Computed values

At the ωB97M(2) with measured sublimation enthalpies level, the reaction IrCp(CO)2(g) + 29/2 O3(g) → Ir(s) + 7 CO2(g) + 29/2 O2(g) + 5/2 H2O(g) (remark: the same calculation in ωB97M-V missed its lab check) shows a reaction enthalpy at 298 K of -58.71 eV.
According to rev-vdW-DF2, SiH2Cl on Si-terminated MnP-type RhSi(011) (cell axes b < a < c) pre-covered with 12.6 Si/nm² (1.58 nm² of surface per periodic cell) (remark: the search may have missed a lower arrangement of the layer) has a net Bader charge of the adsorbate of -0.04 e, a change in work function due to adsorption of 0.02 eV and a wavenumber of the stiffest harmonic adsorbate mode of 2155 cm^-1.
At the r2SCAN+rVV10 level, a surface Si atom (bonded to Si and 2 Ge, and to C of the adsorbate; 2.0 Å below the adsorbate-free surface's top heavy atom) beside reacted AlEt3 (split into C4H10AlCl (with Cl from the slab, with no bond to the surface) and C2H5 (on Si)) on dimerized (100) surface of Si0.5Ge0.5 with (2×1) periodicity and one chlorine atom adsorbed on each dimer atom (adsorbed at a surface density of 0.82 × 10¹⁴ per cm²) (remark: one random arrangement of the alloy; other products may be lower) shows a Si–Si bond length of 2.37 angstrom, a Si-Ge bond length (min) of 2.40 angstrom, a length of the longest silicon–germanium bond of 2.44 angstrom and a silicon–carbon bond distance to the adsorbate of 1.87 angstrom.
At the optB88-vdW//rev-vdW-DF2 level, the reaction Mo(PF3)5* → Mo(PF3)4* + PF3* on Mo/N-terminated β-Mo2N(001) (remark: this method puts whole depositions too far uphill) shows an energy change of the surface reaction, each species adsorbed on its own of -1.18 eV.
At the r2SCAN ΔSCF on r2SCAN+rVV10 geometries level, a Hf atom (bonded to 4 O, and to 2 Cu of the surface) of intact adsorbed Hf(OtBu)4 on bare (111)-oriented copper surface (adsorbed at a surface density of 0.67 × 10¹⁴ per cm²) (remark: not checked against measurements; less sure for a transition metal in a compound) shows a core-level Hf 4f7/2 binding-energy shift (relative to Hf bonded to 4 O in gaseous Hf(OtBu)4, after adding the adsorbate-free surface's work function) of -0.25 eV, an initial-state part of the Hf 4f7/2 shift (relative to Hf bonded to 4 O in gaseous Hf(OtBu)4, after adding the adsorbate-free surface's work function) of 1.87 eV and a final-state (screening) part of the Hf 4f7/2 shift (relative to Hf bonded to 4 O in gaseous Hf(OtBu)4, after adding the adsorbate-free surface's work function) of -2.12 eV.
According to r²SCAN, brittle cleavage on a (01-12) plane containing an interstitial hydrogen layer in Al2O3 [R-3c] (corundum-type structure, 2.05 H per nm² or 1 per 2 primitive cells of the plane, neutral cell, cut between atomic planes 1.35 Å apart, with O outermost on both sides) has a largest magnetic moment on any atom after rigid separation by 2.2 Å of 0.28 Bohr magnetons and a largest local moment μ_max in the unrelaxed, widely separated halves of 0.28 Bohr magnetons.
According to LC-ωPBE-D3(BJ)/SMD//B3LYP-D4, aqueous-phase scission of the tungsten–oxygen bond in WO2(OH)-OWO2OH (a molecular model for WO3) by HF (pathway other than the lowest located, new ligand first coordinates at the metal center, 6 additional waters treated explicitly, 1 molar etchant) (remark: this method missed its lab check; the vibrations don't confirm a saddle; the metal has fewer neighbors than in many solids, so may react far more easily than its film; the metal may hold too few waters; ωB97M-V's barriers on metals are below measured ones; forms with a further bridge, which can be much lower, were left out) has a maximum Gibbs energy rise from the reactants or any minimum to a later transition state at 25 °C of 68.3 kJ mol⁻¹.
According to r2SCAN ΔSCF on r2SCAN+rVV10 geometries, a surface Zn atom (bonded to 4 O; 1.3 Å below the adsorbate-free surface's top heavy atom) beside intact adsorbed iPrOH on hydroxylated (0001) surface of wurtzite ZnO with 5.6 bridging OH groups per nm² (adsorbed at a surface density of 0.92 × 10¹⁴ per cm²) (remark: the slab has an unscreened polarization field; the slab's own field lowers the top's lines by roughly 0.2 eV against the substrate's; its calibration, in a metal, may not carry over; at best metastable, as a reacted form is lower; a bond of the surface opens) has a Zn 2p3/2 BE (vs. E_vac of the adsorbate-free surface, one-point calibration to experiment) of 1024.73 eV.
According to ωB97M-V//r2SCAN+rVV10, dicobalt hexacarbonyl tert-butylacetylene adsorbed on GaN(0001), with NH2 on three in four of the top Ga atoms and NH3 on the rest (molecularly adsorbed at 0.95 per nm²) (remark: not checked against measurements; the slab has an unscreened polarization field) has an adsorption energy (negative if bound) of -0.94 eV.
At the DD-RSH-CAM level, the K_i defect in clausthalite (PbSe) (remark: the guest may have taken a host atom's site) shows a minimum K–Se interatomic distance in charge state +1 of 3.05 angstrom.
At the LAK on r2SCAN geometries level, an In atom (bonded to 5 O at 2.07 to 2.20 Å) in amorphous indium gallium oxide with an atomic In:Ga ratio of 2:1 (quenched structure 6, no defects) (remark: such values missed their lab check, which had only other elements; a learned potential made the glass) shows a ¹¹⁵In nuclear quadrupole coupling constant (C_Q) of 227 MHz.
According to rev-vdW-DF2 on r2SCAN+rVV10 geometries, the reaction Si-Si + HCl → Si-Cl + H-Si of one molecule with one Si-Si bond in a-SiOₓ (x = 1.5, Si44O66 model) (at one representative 2.37 Å bond, attacked Si coordinated to 3 O and 1 Si, leaving Si coordinated to 2 O and 2 Si at 99°, 109° and 117° to that bond) (remark: not checked against measurements; the glass is a bond-switching model) has a relative energy ΔE of the reactant complex (free gas + empty glass = 0) of 0.86 eV.
According to harmonic transition-state theory on r2SCAN+rVV10//rev-vdW-DF2, the surface reaction C2H5* + O* ⟶ C2H4* + OH* on the Rh(100) slab (remark: the same calculation in rev-vdW-DF2 missed its lab check on barriers; a lower path, on which other bonds change too, may exist) has a log10 of the site-normalized forward rate constant in s⁻¹ at unit coverages, 200 °C of 5.2, a log10 of the site-normalized forward rate constant in s⁻¹ at unit coverages, 300 °C of 6.4, a log10 of the site-normalized forward rate constant in s⁻¹ at unit coverages, 400 °C of 7.3 and a log10 of the reverse rate constant in s⁻¹ at 300 °C, per site at unit coverages of 3.2.
At the PBEsol level, the band of the bend of OH bonded to two Hf (the highest in wavenumber of 4 such; one mode per cell) at the reacting site after the step O-H* + MoO2Cl2 → O-MoO2Cl* + HCl on hydroxylated m-HfO2(001) with 7.6 bridging OH/nm² (cell covering 1.1 square nanometres) (remark: not checked against measurements; the product may have lower forms) shows an infrared intensity per cell for polarization perpendicular to the surface of 0.1 km/mol.
According to r²SCAN, the Ga vacancy at the Sb core of the 30° Shockley partial in GaSb [F-43m] (Burgers vector 1/6⟨112⟩, line along ⟨110⟩, glide plane (111), core structure: glide set, with its core atoms paired along the line, one defect per 17.3 Å of line) (remark: not checked against measurements) has a (0/-1) transition level above the bulk valence band maximum for the defect in bulk material of 0.06 eV, a (-1/-2) transition level above the bulk valence band maximum for the defect in bulk material of 0.15 eV and a (-2/-3) transition level above the bulk valence band maximum for the defect in bulk material of 0.28 eV.
At the PBEsol on HSE06 geometries level, the Pd_Si defect in β-Si3N4 (charge 0, spin 1, about C1 symmetry, nucleus: N with 2 Si at 1.72 to 1.73 Å and 1 Pd at 1.98 Å, 1.98 Å from the atom with the most spin) (remark: the ground state is unsure; the sign means little, as η is near 1) shows a ¹⁴N nuclear quadrupole coupling constant of 2.94 MHz.
According to r2SCAN+rVV10, the band of the Si-H stretch of SiH2 bonded to Ge and Si (2 modes per cell) at the reacting site after the step Si2H6(g) → Si2H5* + H* (at two bonded surface atoms (bare Si and bare Ge)) on Si(110) surface with all other sites capped by H (cell covering 1.3 square nanometres) (remark: the product may have lower forms) has a mean harmonic wavenumber weighted by IR intensity of 2174 cm^-1, a Morse-corrected vibrational frequency of 2096 cm^-1 and a harmonic frequency with H replaced by D of 1563 cm^-1.
At the optB88-vdW//rev-vdW-DF2 level, H-precovered (13.2 atoms/nm²), Si-terminated C54-TiSi2(111) with adsorbed Ti(C6H6)2 (1.82 nm² of surface per periodic cell) (remark: the same calculation in rev-vdW-DF2 missed its lab check on clean surfaces; the surface itself rearranges; the layer rearranges into a lower form than its reference; the layer has a lower arrangement that the search missed; the search may have missed a lower arrangement of the layer; may include a further rebuilding of the surface; it binds differently on the clean surface) shows an adsorption energy difference from the bare surface (positive if weaker) of 0.22 eV.
At the HSE06+D3(BJ) level, a near-interface V_W in a-HfO2/1L WSe2 (3.2 Å inside the 1L-WSe2 from interface 1, site with 6 bonds to Se) (remark: one site in one model; the carrier is trapped on other atoms nearby; this method missed its lab check) shows an energy separation from the monolayer WSe2 VBM up to the (-1/-2) transition level of 0.82 eV, a (-1/-2) CTL below the CBM of monolayer WSe2 of 0.92 eV, a thermodynamic transition level ε(-1/-2) relative to the valence band maximum of amorphous HfO2 of 3.18 eV and a thermodynamic transition level (-1/-2), energy below the conduction band minimum of amorphous HfO2 of 2.38 eV.
According to binary-encounter-Bethe (BEB) theory on G0W0 levels//ωB97X-D3(BJ), gaseous GaF3(OMe2) (name: (dimethyl ether)trifluorogallium) (remark: not checked against measurements) has a rate coefficient for ionization by electron impact (Maxwell–Boltzmann distribution, k_BT_e = 2 eV) of 6.1e-17 m³/s, a rate coefficient for ionization by electron impact (Maxwell–Boltzmann distribution, k_BT_e = 3 eV) of 8.8e-16 m³/s, a rate coefficient for ionization by electron impact (Maxwell–Boltzmann distribution, k_BT_e = 5 eV) of 8.8e-15 m³/s and a rate coefficient for ionization by electron impact (Maxwell–Boltzmann distribution, k_BT_e = 10 eV) of 6.4e-14 m³/s.
According to ωB97X-D3(BJ), gaseous LaPhCl2 (name: dichloro(phenyl)lanthanum) has a zero-point energy of 2.496 eV.
According to rev-vdW-DF2, RuCl2(CO)3 adsorbed on Ru/Si-terminated CsCl-type RuSi(110) precovered with 10.3 H per nm² (0.97 nm² cell) has a shortest Ru-Si distance (adsorbate Ru, surface Si) of 2.46 angstrom, a nearest-neighbor distance from adsorbate Ru to surface Ru of 2.88 angstrom, a shortest C-Ru distance (adsorbate C, surface Ru) of 2.15 angstrom, a shortest Cl-Ru distance (adsorbate Cl, surface Ru) of 2.56 angstrom, a max. Ru-C bond length (adsorbate) of 2.00 angstrom and a max. C-O bond length (adsorbate) of 1.18 angstrom.
According to r²SCAN, In_Al at the Al core of the 90° Shockley partial dislocation in AlAs [F-43m] (Burgers vector 1/6⟨112⟩, line along ⟨110⟩, glide plane (111), core structure: glide set, with the double-period reconstruction, one defect per 16.1 Å of line) has a nearest-neighbor distance of In at the dislocation core, charge state 0 of 2.64 angstrom, a Löwdin atomic charge of In at the dislocation core (defect charge state 0) of 0.13 e, a lowest-energy site to core center distance (q = 0) of 3.0 angstrom and an excess Voronoi cell volume in the defect-free core at its preferred segregation site (charge state 0) of 5.0 %.
According to HSE06, Zr on La's site next to a vacancy of O in hexagonal La2O3 [P-3m1] (charge 0, spin 1/2, on the O site with 4 La at a mean 2.39 Å, about Cs symmetry, nucleus: La with 7 O at 2.36 to 2.69 Å, 5.85 Å from the atom with the most spin) (remark: hardly checked against measurements for such a metal; this charge is never the stable one; the orbital term is left out, and may be large; the isotropic part lacks core polarization) has a principal ¹³⁹La hyperfine coupling of smallest magnitude of 6.94 MHz, a middle eigenvalue of the ¹³⁹La hyperfine interaction tensor (ordered by absolute value) of 7.44 MHz and a ¹³⁹La A-tensor principal component (largest in magnitude) of 10.9 MHz.